DFT results

- ordered Ti$_{1.5}$Zr$_{0.5}$InC (P$\bar{3}$m1): r2SCAN near-Fermi-level density of states (DOS, window half-width ≈ 0.4 eV) 0.345 states/eV per atom